DFT results

Q: What does r2SCAN+rVV10 give for Nb3Co4Zn [R-3m, no. 166] (constrained to the Cr3Co4Zn lattice)?
A: The average DOS within approximately ±0.2 eV of the Fermi level is 0.922 states/eV per atom.

Task: estimate the r2SCAN result for BaMnGe [P4/nmm, no. 129] (pressurized to 1 GPa) (remark: doubtful: it relaxed to a cell whose proportions differ from the given one's by over 8%).
Answer: calculated band gap 0.00 eV

Task: estimate the HSE06 result for Rh2PdZn3 [P4/mmm, no. 123] (biaxial ε∥ = -0.5%, (100) plane).
Answer: volume per atom 13.6 Å^3/atom

Task: estimate the AM05 result for NbRuAl [Cmcm] (on the lattice of ZrRuAl).
Answer: calculated band gap 0.00 eV

Task: estimate the optPBE-vdW result for PtAu2Cu9 [P-3m1, no. 164].
Answer: formation enthalpy -0.09 eV atom⁻¹

Task: estimate the LAK result for FeIr2Rh [I-4m2, no. 119] (remark: doubtful: it includes the strain energy of another functional's geometry).
Answer: formation enthalpy -0.12 eV atom⁻¹

Q: What does r2SCAN give for KRhO2 [R-3m, no. 166] (remark: doubtful: two programs disagree under PBEsol)?
A: The lattice thermal conductivity in the c direction at 300 K is 11.73 W m⁻¹ K⁻¹.

Task: estimate the r2SCAN result for Nb2AlC [R-3m, no. 166] (biaxial ε∥ = +3%, (0001) plane).
Answer: average DOS within approximately ±0.2 eV of the Fermi level 0.485 states/eV per atom, ⟨vF⟩ 4.644 10⁵ m/s, strain-induced change in total energy 24.55 meV atom⁻¹ and direction-averaged in-plane stress σip (positive for tension) 8.731 GPa

Task: estimate the HSE03 result for B2 rhodium aluminide [Pm-3m, no. 221] (biaxial ε∥ = -1%, (110) plane).
Answer: average DOS within approximately ±0.2 eV of the Fermi level 0.191 states/eV per atom, ⟨vF⟩ 7.388 10⁵ m/s, strain-induced change in total energy 3.450 meV atom⁻¹ and direction-averaged in-plane stress σip (positive for tension) -4.380 GPa

Task: estimate the optPBE-vdW result for Be2Al2Si2P3N3 [P1, no. 1].
Answer: formation enthalpy -0.68 eV atom⁻¹

Q: What does SevenNet-0 (machine-learned potential) give for Mg2ZrO4 [C2/m] (remark: without LO-TO splitting)?
A: The maximum zone-center phonon frequency (no LO-TO splitting) is 682 cm-1.

Q: What does Stillinger-Weber (force field) give for Cd2HgS2Te [Imm2, no. 44] (biaxial ε∥ = +1.5%, (010) plane)?
A: The strain-induced change in total energy is 3.683 meV atom⁻¹ and the direction-averaged in-plane stress σip (positive for tension) is 1.406 GPa.

Task: estimate the rMS-RPBEl result for AlZn3 [R-3m].
Answer: average DOS within approximately ±0.2 eV of the Fermi level 0.288 states/eV per atom and ⟨vF⟩ 13.78 10⁵ m/s

Q: What does PBEsol give for CaRu2GeAs [I4mm, no. 107]?
A: The formation enthalpy is -0.61 eV atom⁻¹.

Task: estimate the r2SCAN+D3(BJ) result for Mg2SiGeN4 [Pc, no. 7].
Answer: hole eff. mass (directional harmonic avg.) 1.667 m_0

In experiments on In0.5Ga0.5As (alloy, F-43m), the thermal conductivity is 0.05 W/(cm K) (polycrystal, lattice part, minimum of the alloy series).
Q: What does r2SCAN give for ordered In0.5Ga0.5As [Pmc21, no. 26]?
A: The lowest Γ-point phonon frequency excluding acoustic modes (imaginary reported as negative) is 44.32 cm-1, the mean phonon thermal conductivity κph at a temperature of 300 K is 17.71 W m⁻¹ K⁻¹ and the isotopically pure lattice thermal conductivity κ_pure at 300 K, averaged over x, y and z is 17.80 W m⁻¹ K⁻¹.

Task: estimate the optB88-vdW result for HfZrRu2Sb2 [P-4m2, no. 115] (uniaxial [110] strain of +1.2%).
Answer: average DOS within approximately ±0.2 eV of the Fermi level 1.370 states/eV per atom, strain-induced change in total energy 1.319 meV atom⁻¹ and uniaxial stress (tension positive) 1.617 GPa

Task: estimate the evGW0@r2SCAN result for CsPH2 [Imm2].
Answer: calculated band gap 4.34 eV

Task: estimate the HSE06 result for ZnCd3SSe2Te [Cm, no. 8] (uniaxial [010] strain of +3%).
Answer: longest Te bond length in the first coordination shell 2.823 Å and average transverse strain -0.983 %

Task: estimate the r2SCAN result for TlGaAl3As5 [Imm2, no. 44].
Answer: electron effective mass 0.08 m_0

Task: estimate the MS2 result for CsAlSeS [Ama2, no. 40] (uniaxial [001] strain of +1%).
Answer: calculated band gap 3.59 eV

Task: estimate the SCAN result for InPd5As [P4/mmm, no. 123] (remark: doubtful: it includes the strain energy of another functional's geometry).
Answer: formation enthalpy -0.56 eV atom⁻¹

Task: estimate the r2SCAN result for Sc5Ni3 [P4/mmm].
Answer: formation enthalpy -0.35 eV atom⁻¹

Task: estimate the PET-OMat-S (machine-learned potential) result for Hf4IrAu [P4/mmm] (+3% uniaxial strain along [001]).
Answer: volume per atom 19.9 Å^3/atom

Q: What does PET-OMat-S+D3(BJ) (machine-learned potential) give for wurtz-stannite Ag2ZnSiS4?
A: The volume per atom is 20.4 Å^3/atom.

Q: What does SG4 give for Ba2CN2Br2 [C2/m]?
A: The direction-averaged optical dielectric constant is 3.468 and the n∞ (orientational average) is 1.862.

Q: What does MACE-MPA-0+D3(BJ) (machine-learned potential) give for Ca6S5 [C2/m, no. 12]?
A: The B0 is 50 GPa.

Task: estimate the WC result for NiAs-type scandium monotelluride (biaxial ε∥ = +2%, (11-20) plane).
Answer: calculated band gap 0.00 eV

Task: estimate the HSE06 result for Zr2N [P42/mnm, no. 136].
Answer: average DOS within approximately ±0.2 eV of the Fermi level 0.357 states/eV per atom

Q: What does r2SCAN give for Al8CoPtNi2 [C2/m, no. 12]?
A: The volume per atom is 13.6 Å^3/atom.

Q: What does PET-OMAD-S (machine-learned potential) give for CaLaPdZn2 [C2, no. 5]?
A: The volume per atom is 21.8 Å^3/atom.

Q: What does PBEsol give for Mn2PtB2 [Cmmm, no. 65] (remark: doubtful: it relaxed to a cell whose proportions differ from the given one's by over 8%)?
A: The calculated band gap is 0.00 eV.